Calculated properties

| Crystal | Space group | System | Theory | Remark | Result |
|---|---|---|---|---|---|
| Y2Cl2I3Br | P1 | - | PET-OMat-S+D3(BJ) (machine-learned potential) | - | heat of formation -2.10 eV/atom |
| Mg4SSe3 | Pm-3m | - | r²SCAN | without LO-TO splitting | highest-frequency Γ mode without LO–TO splitting 238 cm^-1 |
| AuAg2 | Immm | - | PBEsol | - | electron-phonon mass enhancement parameter λ 0.132; mean free path of electrons at 300 K 44.79 nm |
| Al2In2NAs3 | Cm | - | PBEsol | without LO-TO splitting | highest-frequency Γ mode without LO–TO splitting 466 cm^-1 |
| Ga4InCuS8 | P-42m | - | PET-OMAD-S (machine-learned potential) | - | heat of formation -0.64 eV/atom |
| ZnMg2S2Se | Cmc2_1 | - | LDA | - | electron effective mass m* 0.19 mₑ |
| Al7As6Sb | R3m | - | PBEsol | - | calculated band gap 0.45 eV |
| AlRu2Sc2 | Immm | - | HSE06 | - | θ_D from elastic constants 307.6 K |
| SnBa2S3 | P-3m1 | - | HSE06 | - | calculated band gap 2.13 eV |
| Ag2Ti | P6/mmm | - | r²SCAN | - | a-axis length 4.656 angstrom; unit cell dimension c 2.705 angstrom; calculated density 8.617 g cm⁻³; avg. NN distance r_NN 2.694 angstrom; average bond length from Ag to its 11 closest atoms 2.867 angstrom |
| MgAs2O6 | P-31m | - | RPA@r²SCAN | - | heat of formation -1.90 eV/atom |
| GaInS2 | R3m | - | rVV10 | - | elastic constant C13 14.10 GPa; elastic constant C33 39.78 GPa; elastic constant C44 10.21 GPa; Poisson's ratio (Voigt–Reuss–Hill average) 0.269 |
| RuBa2H6 | Fm-3m | - | WC | - | heat of formation -0.59 eV/atom |
| CuPS3 | P42/mnm | - | PBEsol | doubtful | average ε_∞ 7.560; n_∞ (orientational average) 2.749 |
| GaAg3Ca | I4mm | - | r²SCAN | - | density of states N(E) averaged over approximately E_F ± 0.2 eV 0.394 states/eV per atom |
| CdAt2 | R-3m | - | optB88-vdW | doubtful | reciprocal of the direction-averaged inverse hole effective mass 0.787 mₑ |
| CuYOS | R-3m | - | GAM | - | reciprocal of the direction-averaged inverse hole effective mass 1.101 mₑ |
| ScBa2O4 | I4/mmm | - | HSE06 | - | calculated band gap 0.00 eV |
| Ga5NiLa | P4/mmm | - | HSE03 | - | calculated band gap 0.00 eV |
| Zn6Zr | Fm-3m | - | PBEsol | - | room-temperature resistivity 121.6 μΩ cm |
| AlCu2BSe4 | I-4 | - | r²SCAN | - | reciprocal of the direction-averaged inverse hole effective mass 0.497 mₑ |
| Al2PdIr2FeTi2 | P-4m2 | biaxially strained by +1% in the (001) plane | PBEsol | - | lowest Γ-point phonon frequency excluding acoustic modes (imaginary reported as negative) 97.66 cm^-1 |
| Al2CoRh | Fm-3m | - | BEEF-vdW | without LO-TO splitting | highest-frequency Γ mode without LO–TO splitting 337 cm^-1 |
| eta-Ti3N2 | - | 10 GPa | mBEEF | - | density of states N(E) averaged over approximately E_F ± 0.2 eV 0.345 states/eV per atom |
| AlTl2KF6 | Fm-3m | - | PBEsol | without LO-TO splitting | highest-frequency Γ mode without LO–TO splitting 572 cm^-1 |
| Ag3SO4F | P-43m | - | r²SCAN | - | electron effective mass m* 0.43 mₑ |
| VWTiC3 | P3m1 | biaxially strained by -0.5% in the (10-10) plane | PBEsol | without LO-TO splitting | highest-frequency Γ mode without LO–TO splitting 693 cm^-1 |
| Ni2Mo3V3 | R32 | - | PBEsol | - | calculated density 8.786 g cm⁻³; avg. NN distance r_NN 2.415 angstrom; a-axis length 6.686 angstrom; unit cell dimension c 8.174 angstrom; average bond length from V to its 14 closest atoms 2.740 angstrom; average bond length from Mo to its 14 closest atoms 2.751 angstrom |
| GaAlTa6 | Pm-3 | - | r²SCAN | - | density of states N(E) averaged over approximately E_F ± 0.2 eV 1.246 states/eV per atom |
| LiFeZrSnO6 | R3 | - | PBEsol+SOC | not the ground state; doubtful | electron effective mass m* 2.94 mₑ |
| BaCa2Pb3S6 | C2/m | - | PBEsol | - | bulk modulus K 56 GPa |
| Cd5MgSe3Te3 | P3m1 | - | PET-MAD-S 1.6+D3(BJ) (machine-learned potential) | - | average volume per atom 31.1 Å³ per atom |